Simulation summary

With DFT (r2SCAN), we obtain for Ti5Se4 (I4/m) a density of electronic states g(E) within roughly 0.2 eV on either side of the Fermi level of 0.718 states/eV per atom, a polycrystalline shear modulus in the Voigt-Reuss-Hill approximation of 44.88 GPa, an E_VRH of 115.5 GPa, a c11 of 131.8 GPa, a c12 of 88.91 GPa and a c13 of 50.67 GPa.

Calculations on Hf₂ZrS₄Te₂ (No. 164) with r2SCAN+rVV10 yield a density of electronic states g(E) within roughly 0.2 eV on either side of the Fermi level of 0.181 states/eV per atom.

With revTPSS, we obtain for FeMn (No. 166) (remark: not the ground state; doubtful) a density of electronic states g(E) within roughly 0.2 eV on either side of the Fermi level of 1.654 states/eV per atom and an average Fermi velocity of 3.073 10⁵ m/s.

With DFT (PBEsol), we obtain for Co₃Ni₂Si₅ (No. 123) a density of electronic states g(E) within roughly 0.2 eV on either side of the Fermi level of 0.636 states/eV per atom, a spin polarization near the Fermi level of -33.06 %, a c11 of 224.2 GPa, a c12 of 233.0 GPa, a c13 of 204.8 GPa and a c33 of 220.4 GPa.

With optPBE-vdW, we obtain for TaCo₂ (No. 227) a density of electronic states g(E) within roughly 0.2 eV on either side of the Fermi level of 1.462 states/eV per atom, a spin polarization near the Fermi level of -16.25 % and a maximum spin magnetic moment on a single atom of 0.294 Bohr magnetons.

Calculations on Ag₅Zn₃ (No. 65) with DFT (PBEsol) yield a density of electronic states g(E) within roughly 0.2 eV on either side of the Fermi level of 0.268 states/eV per atom.

Calculations on Pd₂NiSi₄ (No. 12) with rev-vdW-DF2 yield a density of electronic states g(E) within roughly 0.2 eV on either side of the Fermi level of 0.343 states/eV per atom.

Calculations on HfZn₃Ga₃ (No. 166) (-1.5% equibiaxial strain in (0001)) with r2SCAN+SOC yield a density of electronic states g(E) within roughly 0.2 eV on either side of the Fermi level of 0.241 states/eV per atom, an energy difference ΔE with respect to the unstrained lattice of 6.039 meV/atom and an average in-plane normal stress (+ tensile, − compressive) of -3.791 GPa.

Calculations on Fe₂CoPt (No. 187) with DFT (PBEsol) yield a density of electronic states g(E) within roughly 0.2 eV on either side of the Fermi level of 1.085 states/eV per atom, an average Fermi velocity of 2.540 10⁵ m/s, a spin polarization near the Fermi level of -63.88 % and a maximum spin magnetic moment on a single atom of 2.682 Bohr magnetons.

With DFT-LDA, we obtain for PdO2F5 (P1) (at 1.5 GPa) a density of electronic states g(E) within roughly 0.2 eV on either side of the Fermi level of 0.635 states/eV per atom.

With rev-vdW-DF2, we obtain for Mo₂ReS₄Se₂ (No. 8) (at 1 GPa) a density of electronic states g(E) within roughly 0.2 eV on either side of the Fermi level of 0.559 states/eV per atom.

With hybrid DFT (HSE06), we obtain for FeCo₃Pt₃ (No. 8) (in the FeCo₃Ni₃ lattice) a density of electronic states g(E) within roughly 0.2 eV on either side of the Fermi level of 0.351 states/eV per atom, a spin polarization near the Fermi level of -36.19 % and a maximum spin magnetic moment on a single atom of 3.108 Bohr magnetons.

Calculations on Ca₃CuN₂O (No. 123) with DFT-LDA yield a density of electronic states g(E) within roughly 0.2 eV on either side of the Fermi level of 0.488 states/eV per atom.

Calculations on Hf₂Co₂Zn (No. 71) with SOGGA yield a density of electronic states g(E) within roughly 0.2 eV on either side of the Fermi level of 0.843 states/eV per atom.

Calculations on ScTiPd6 (P4/mmm) (+2% biaxial strain in the (001) plane, other dimensions held) with TPSS (remark: doubtful) yield a density of electronic states g(E) within roughly 0.2 eV on either side of the Fermi level of 0.513 states/eV per atom.

Calculations on cubic perovskite SrFeO3 (Pm-3m) (+2% biaxial strain in the (111) plane) with optPBE-vdW yield a density of electronic states g(E) within roughly 0.2 eV on either side of the Fermi level of 0.243 states/eV per atom, a spin polarization near the Fermi level of -29.69 % and a maximum spin magnetic moment on a single atom of 2.824 Bohr magnetons. As measured, unstrained SrFeO3 (cubic perovskite, Pm-3m) has an ordered moment of 2.7 μB (for Fe, spiral order, near-stoichiometric oxygen).

Calculations on Fe₅Co₂Ni (No. 35) ([100] axis strained by +2%, remaining dimensions unchanged) with DFT (PBEsol) yield a density of electronic states g(E) within roughly 0.2 eV on either side of the Fermi level of 1.133 states/eV per atom, a spin polarization near the Fermi level of -39.28 %, a maximum spin magnetic moment on a single atom of 2.441 Bohr magnetons, an energy difference ΔE with respect to the unstrained lattice of 2.824 meV/atom and a stress along the uniaxial loading direction (positive for tension) of 4.450 GPa.

With DFT-LDA, we obtain for TiNiCo₂ (No. 123) (at 7.5 GPa) a density of electronic states g(E) within roughly 0.2 eV on either side of the Fermi level of 1.205 states/eV per atom, an average Fermi velocity of 2.196 10⁵ m/s, a spin polarization near the Fermi level of -4.61 % and a maximum spin magnetic moment on a single atom of 0.388 Bohr magnetons.

Calculations on MnCoP (No. 129) with DFT (PBEsol) yield a density of electronic states g(E) within roughly 0.2 eV on either side of the Fermi level of 0.558 states/eV per atom, a spin polarization near the Fermi level of -24.25 %, a maximum spin magnetic moment on a single atom of 2.504 Bohr magnetons, a magnetocrystalline anisotropy energy (positive for an easy axis) of -0.079 meV/atom, a magnetocrystalline anisotropy energy density (positive for an easy axis) of -1.151 MJ/m³ and a μ_orb of the most magnetic element of 0.011 Bohr magnetons.

Calculations on Pd₇Cu₂ (No. 12) with DFT (r2SCAN) yield a density of electronic states g(E) within roughly 0.2 eV on either side of the Fermi level of 1.220 states/eV per atom.

Calculations on AgCuZn₄ (No. 12) with r2SCAN-L yield a density of electronic states g(E) within roughly 0.2 eV on either side of the Fermi level of 0.209 states/eV per atom.

Calculations on AuVTe₂ (No. 166) (at 15 GPa) with DFT (PBEsol) yield a density of electronic states g(E) within roughly 0.2 eV on either side of the Fermi level of 0.417 states/eV per atom.

Calculations on Nb₂NiPt (No. 10) (-0.75% equibiaxial strain in (001)) with DFT (PBEsol) yield a density of electronic states g(E) within roughly 0.2 eV on either side of the Fermi level of 0.948 states/eV per atom, an energy difference ΔE with respect to the unstrained lattice of 2.468 meV/atom and an average in-plane normal stress (+ tensile, − compressive) of -3.221 GPa.

With DFT (r2SCAN), we obtain for Fe₂Au₆Li (No. 12) (in the Fe₂Au₆Cu lattice) a density of electronic states g(E) within roughly 0.2 eV on either side of the Fermi level of 0.559 states/eV per atom, a spin polarization near the Fermi level of -60.76 % and a maximum spin magnetic moment on a single atom of 3.470 Bohr magnetons.